ScMg3Pd4 (P4/mmm); r2SCAN; reflectivity (450 nm) 49 %; reflectivity (550 nm) 54 %; reflectivity (633 nm) 58 %; reflectivity (650 nm) 61 %
TiMnRhPt (F-43m); r2SCAN; reflectivity (450 nm) 50 %; reflectivity (550 nm) 52 %; reflectivity (633 nm) 48 %; reflectivity (650 nm) 49 %
tetragonal CaPt5P (No. 123); r2SCAN; reflectivity (450 nm) 57 %; reflectivity (550 nm) 56 %; reflectivity (633 nm) 57 %; reflectivity (650 nm) 57 %
orthorhombic HfZr6Nb (No. 38); r2SCAN; reflectivity (450 nm) 55 %; reflectivity (550 nm) 59 %; reflectivity (633 nm) 62 %; reflectivity (650 nm) 63 %
Hf2ZrCo (P4/mmm); r2SCAN; reflectivity (450 nm) 50 %; reflectivity (550 nm) 54 %; reflectivity (633 nm) 56 %; reflectivity (650 nm) 56 %
NbV2Ir (P42/mmc); r2SCAN; reflectivity (450 nm) 63 %; reflectivity (550 nm) 67 %; reflectivity (633 nm) 66 %; reflectivity (650 nm) 66 %
orthorhombic Zr3Cu4Ga4 (No. 71); r2SCAN; reflectivity (450 nm) 46 %; reflectivity (550 nm) 52 %; reflectivity (633 nm) 52 %; reflectivity (650 nm) 53 %
HfSiP (P4/nmm); r2SCAN; reflectivity (450 nm) 48 %; reflectivity (550 nm) 41 %; reflectivity (633 nm) 38 %; reflectivity (650 nm) 37 %
hexagonal Ce2Zn6Ge3 (No. 189); r2SCAN; reflectivity (450 nm) 58 %; reflectivity (550 nm) 59 %; reflectivity (633 nm) 58 %; reflectivity (650 nm) 57 %
orthorhombic Nb2Co2Ga (No. 71); r2SCAN; reflectivity (450 nm) 55 %; reflectivity (550 nm) 56 %; reflectivity (633 nm) 55 %; reflectivity (650 nm) 55 %
orthorhombic YRhSi2 (No. 63); r2SCAN; reflectivity (450 nm) 43 %; reflectivity (550 nm) 47 %; reflectivity (633 nm) 50 %; reflectivity (650 nm) 51 %
Ba2MgAu4Sb3 (P-4m2); r2SCAN+rVV10; reflectivity (450 nm) 49 %; reflectivity (550 nm) 52 %; reflectivity (633 nm) 51 %; reflectivity (650 nm) 51 %
hexagonal Pt2GaSi2 (No. 194); r2SCAN; reflectivity (450 nm) 43 %; reflectivity (550 nm) 41 %; reflectivity (633 nm) 44 %; reflectivity (650 nm) 48 %
cubic MgZrRuIr (No. 216); r2SCAN; reflectivity (450 nm) 46 %; reflectivity (550 nm) 38 %; reflectivity (633 nm) 58 %; reflectivity (650 nm) 60 %
tetragonal SrPd2ZnAl (No. 119); r2SCAN; reflectivity (450 nm) 52 %; reflectivity (550 nm) 70 %; reflectivity (633 nm) 77 %; reflectivity (650 nm) 78 %
orthorhombic ordered Mg0.2Zn0.8 (No. 63); r2SCAN; reflectivity (450 nm) 84 %; reflectivity (550 nm) 83 %; reflectivity (633 nm) 82 %; reflectivity (650 nm) 82 %
LaSn2 (Cmmm); r2SCAN; reflectivity (450 nm) 53 %; reflectivity (550 nm) 52 %; reflectivity (633 nm) 56 %; reflectivity (650 nm) 56 %
tetragonal Co4Ga3Ge (No. 123); r2SCAN; reflectivity (450 nm) 43 %; reflectivity (550 nm) 46 %; reflectivity (633 nm) 47 %; reflectivity (650 nm) 47 %
La2PdCu (Amm2); r2SCAN; reflectivity (450 nm) 39 %; reflectivity (550 nm) 52 %; reflectivity (633 nm) 53 %; reflectivity (650 nm) 54 %
hexagonal Laves phase MgIr2; r2SCAN; reflectivity (450 nm) 65 %; reflectivity (550 nm) 65 %; reflectivity (633 nm) 60 %; reflectivity (650 nm) 61 %
Ir3AuBi8 (R-3); r2SCAN+rVV10; reflectivity (450 nm) 58 %; reflectivity (550 nm) 61 %; reflectivity (633 nm) 61 %; reflectivity (650 nm) 61 %
trigonal Y2Ni12P7 (No. 147); r2SCAN; reflectivity (450 nm) 43 %; reflectivity (550 nm) 46 %; reflectivity (633 nm) 51 %; reflectivity (650 nm) 52 %
monoclinic LaMg9Pd3 (No. 12); r2SCAN; reflectivity (450 nm) 56 %; reflectivity (550 nm) 70 %; reflectivity (633 nm) 70 %; reflectivity (650 nm) 70 %
cubic Er3Ni6Ga2 (No. 229); r2SCAN; reflectivity (450 nm) 53 %; reflectivity (550 nm) 66 %; reflectivity (633 nm) 70 %; reflectivity (650 nm) 70 %